Simulation summary

Task: estimate the GGA-PBEsol result for Zn₂SnGeO₆ (R3) (+1.5% uniaxial strain along [0001]).
Answer: strain averaged over the two transverse directions -0.366 %

Q: What does GGA-PBEsol give for 27R-silicon carbide (R3m) (-2.4% uniaxial strain along [1-100])?
A: The strain averaged over the two transverse directions is 0.386 %.

Q: What does GGA-PBEsol give for CoAg3Cu2Sn6 (P-3m1) (+3% uniaxial strain along [11-20])?
A: The strain averaged over the two transverse directions is -1.139 %.

Q: What does PBE+D3(BJ) give for W4SSe7 (P3m1) (-1% uniaxial strain along [11-20])?
A: The strain averaged over the two transverse directions is 0.164 %.

Q: What does GGA-PBEsol give for Ga₃AlAs₄ (P3m1) (+1.5% uniaxial strain along [0001])?
A: The strain averaged over the two transverse directions is -0.267 %.

Q: What does GGA-PBEsol give for Ti₄NbN₅ (R3̄m) (-0.8% uniaxial strain along [0001])?
A: The strain averaged over the two transverse directions is 0.257 %.

Task: estimate the GGA-PBEsol result for gamma-copper(I) bromide (-1% uniaxial strain along [111]) (remark: doubtful).
Answer: strain averaged over the two transverse directions 0.372 %

Q: What does GGA-PBEsol give for Ta2WRu (P4/mmm) (+1.5% uniaxial strain along [110])?
A: The strain averaged over the two transverse directions is -0.482 %.

Q: What does GGA-PBEsol give for Fe₂S₃ (ferric sulfide) (R3̄c) (-1.5% uniaxial strain along [0001])?
A: The strain averaged over the two transverse directions is 0.376 %.

Task: estimate the GGA-PBEsol result for Ba₂ZrPbO₆ (P4/mmm) (+1% uniaxial strain along [001]).
Answer: strain averaged over the two transverse directions -0.210 %

Task: estimate the GGA-PBE result for In₃Al₂BN₆ (P31m) (-0.5% uniaxial strain along [0001]).
Answer: strain averaged over the two transverse directions 0.133 %

Task: estimate the r²SCAN result for ScAlN₂ (R3̄m) (+3% uniaxial strain along [11-20]).
Answer: strain averaged over the two transverse directions -0.576 %